DFT results

Compound  Space group  System  Functional  Remark  Result  observed
B2 MnPd  Pm-3m  +1% biaxial strain in the (001) plane  SCAN  doubtful: the cells may differ in a second way, such as a distortion that only some of them made, so their differences needn't come from the stated change  largest spin moment on one atom 4.102 μB  unstrained MnPd (CuAuI type, P4/mmm): ordered moment = 4.4 μB (for Mn, 298 K, neutron diffraction)
WTeSe  -  two-dimensional structure, +0.75% biaxial strain in its plane  GLLB-SC  -  theoretical smallest direct gap 1.858 eV  -
In3AlGa2P6  #157  +2% biaxial strain in the (0001) plane, other dimensions held  PET-OMat-S (machine-learned potential)  -  energy relative to the unstrained cell 9.151 meV/atom; mean in-plane stress, positive in tension 2.970 GPa  -
Cu2InAlO4  #164  -  r²SCAN+D3(BJ)  -  lowest optical phonon at the zone centre (negative if imaginary) 50.88 cm⁻¹  -
CoPtSi4  #123  -  optB88-vdW  -  energy of formation -0.35 eV/atom  -
AgNi2Al  #216  at 12 GPa  GGA-PBE  -  density of states within about 0.2 eV of the Fermi level 0.564 states/eV per atom; mean Fermi velocity 5.684 10⁵ m/s  -
K2SnI6  #128  -  revPBE  doubtful  hole mass (harmonic mean over directions) 1.402 m_e  -
hexagonal BaTiO3  P63/mmc  -  GGA-PBEsol  -  lattice constant a 5.687 Å; lattice constant c 13.88 Å; density 5.978 g/cm³; mean distance to the nearest neighbour 2.127 Å  a = 5.735, c = 14.05 Å (hexagonal), density = 5.806 g/cm³ (hexagonal)
Fe  #227  -  GGA-PBE  doubtful  density of states within about 0.2 eV of the Fermi level 0.921 states/eV per atom  -
Ta4VN5  #187  -0.8% biaxial strain in the (0001) plane  MACE-MPA-0 (machine-learned potential)  -  volume 10.4 Å³/atom  -
Zr3Mg  #221  -  GGA-PBE  -  energy of formation 0.02 eV/atom  -
Ga2TeSe  #160  -3.6% biaxial strain in the (0001) plane  LDA  -  energy relative to the unstrained cell 24.10 meV/atom; mean in-plane stress, positive in tension -4.253 GPa  -